First-principles data

1. HgMgS2 [Cm]: optB88-vdW E_form -0.97 eV atom⁻¹
2. HfSnO4 [Pmmm]: GGA-PBEsol E_form -2.62 eV atom⁻¹